First-principles data

PBEsol run on TiNb2B4 (Immm) (remark: without LO-TO splitting) finished: highest phonon wavenumber at q = 0 (without LO–TO splitting) = 864 cm⁻¹
r2SCAN+D3(BJ) run on HfTiSe6 (Pm), in the HfTiS6 lattice finished: minimum optical phonon frequency ω_min at the Γ point (imaginary modes negative) = 58.94 cm⁻¹
PBEsol run on InCu2Sn4 (R-3m) finished: average volume per atom = 22.5 Å^3/atom
PBEsol run on LiCo2Si (Fm-3m) finished: minimum optical phonon frequency ω_min at the Γ point (imaginary modes negative) = 259.3 cm⁻¹